First-principles data

With optB88-vdW, we obtain for Cu8Sn in I4/mmm (remark: doubtful: it includes the strain energy of another functional's geometry) a formation energy of 0.05 eV per atom.